α-Al2O3, interstitial Ta, charge +1, spin 1, about S6 symmetry, nucleus: Al with 6 O at 1.85 to 1.98 Å, 5.15 Å from the atom with the most spin, mean of 6 alike | HSE06 (remark: the isotropic part lacks core polarization) | isotropic hyperfine parameter a for ²⁷Al: 0.65 MHz | ²⁷Al anisotropic hyperfine constant b (A∥ = a + 2b): 0.19 MHz
2H-AlN, Hg substituting for Al, charge 0, spin 1/2, about C3v symmetry, nucleus: Al with 4 N at 1.89 to 1.92 Å, 7.17 Å from the atom with the most spin | HSE06 (remark: the isotropic part lacks core polarization) | isotropic hyperfine parameter a for ²⁷Al: 4.05 MHz | ²⁷Al anisotropic hyperfine constant b (A∥ = a + 2b): 0.94 MHz